Computed values

HSE06 hybrid DFT run on Lu3IrO6 [R-3] finished: calculated E_g^dir = 3.949 eV
r2SCAN meta-GGA run on Sc4Co [I4/m] finished: average volume per atom = 21.0 Å³/atom
r2SCAN meta-GGA run on Ni6PtGe4 [P3m1] (remark: doubtful: it includes the strain energy of another functional's geometry) finished: formation enthalpy = -0.20 eV per atom
HSE06 hybrid DFT run on FePd2Zn [I4/mmm], two-up, two-down spin sequence finished: calculated E_gap = 0.00 eV
r2SCAN meta-GGA run on SrAg2Sn2 [P4/nmm] finished: lattice parameter a = 4.663 Å, c lattice constant = 11.73 Å, ρ_calc = 7.040 g cm⁻³, average nearest-neighbor distance = 2.919 Å
r2SCAN meta-GGA run on CaAu5Si2 [Immm] finished: lattice parameter a = 4.260 Å, cell length b = 7.138 Å, c lattice constant = 10.02 Å, ρ_calc = 11.79 g cm⁻³, average nearest-neighbor distance = 2.508 Å
BLYP run on TaRhAuZn [I-4m2] finished: density of states within about 0.2 eV of the Fermi energy = 0.947 states/eV per atom, average Fermi velocity = 2.274 10⁵ m/s
DFT (PBEsol) run on Hf4Zr4CN [C2/m] finished: lattice parameter a = 21.44 Å, cell length b = 3.194 Å, c lattice constant = 5.520 Å, ρ_calc = 10.04 g cm⁻³, average nearest-neighbor distance = 2.602 Å, conventional unit cell angle β = 104.9 degrees
r2SCAN+rVV10 run on SnBiS [C2/m], at a pressure of 1.5 GPa finished: lattice parameter a = 15.15 Å, cell length b = 3.487 Å, c lattice constant = 7.253 Å, ρ_calc = 6.897 g cm⁻³, average nearest-neighbor distance = 2.599 Å, shortest Sn nearest-neighbour distance = 2.428 Å
DD-RSH-CAM run on GaBPAs [R3m], -1.2% isotropic strain within the (0001) plane finished: calculated E_gap = 1.16 eV
r2SCAN meta-GGA run on CaHfPb2O6 [F-43m] finished: effective mass of electrons = 0.37 m_0
DFT (PBEsol) run on PbMnWO6 [P312], parallel spin alignment finished: lattice parameter a = 5.085 Å, c lattice constant = 5.308 Å, ρ_calc = 7.571 g cm⁻³, average nearest-neighbor distance = 1.966 Å